Calculated properties

r2SCAN+D3(BJ) gives CaS2C2O6F6 (R-3) an average nearest-neighbor distance of 1.449 Å, a minimum first-shell coordination distance d$_{min}$ of F of 1.341 Å and a longest F bond length in the first coordination shell of 1.341 Å.
HSE06 hybrid DFT gives monoclinic NbTa$_4$PtAl$_2$ (No. 6) (lattice fixed to that of NbMo$_4$PtAl$_2$) a density of states within about 0.2 eV of the Fermi energy of 0.339 states/eV per atom.